Computed values

* adsorbate-free Ru(0001), surface Ru atom (bonded to 9 Ru, and to C and Ga of the adsorbate; 0.1 Å above the adsorbate-free surface's top heavy atom; one of 3 alike) beside intact adsorbed GaEt3, adsorbed at an areal density of 0.99/nm²: PBEsol ΔSCF on r2SCAN+rVV10 geometries (remark: its lab check passed, but had no case like this; at best metastable, as a reacted form is lower) Ru 3d5/2 BE (vs. E_F, one-point calibration to experiment) 279.75 eV, Ru 3d5/2 core-level shift with respect to the substrate line -0.24 eV